DFT results

Compound, Symmetry, Case, Functional, Remark, Work function [eV]
AlIr2Mo(110) surface, No. 123, 8.0-Å-thick slab, r2SCAN+SOC, -, 4.80
Sn2Pd3Au2(001) surface, No. 12, 19.6-Å-thick slab, r2SCAN+SOC, -, 4.59
CuRh8(110) surface, No. 139, 11.3-Å-thick slab, r2SCAN, -, 5.09
TaRh2Ni, I4/mmm, "(100) surface, 7.7 Å film", r2SCAN, -, 4.60
Pd6Pt2V(100) surface, No. 69, 7.7-Å-thick slab, HSE06, -, 4.89
ScYSe2(11-20) surface, No. 160, 9.6-Å-thick slab, r2SCAN, -, 3.15
HfSbTe(100) surface, No. 71, 5.8-Å-thick slab, PBEsol, doubtful, 3.97
Ni2PdCo2(10-11) surface, No. 166, 4.4-Å-thick slab, r2SCAN+rVV10, -, 4.61
Pt3HfMg2(10-10) surface, No. 164, 7.9-Å-thick slab, r2SCAN, -, 3.86
GaNi8Pt2(110) surface, No. 12, 10.4-Å-thick slab, HSE06, doubtful, 4.37
Zn2HfSc, -, "(110) thin film, thickness ≈ 9 Å, Y substituted for the outermost Hf", HSE06, -, 3.47
Ti3Te2, I4/mmm, "sheet, 3 layers", vdW-DF-cx, -, 4.23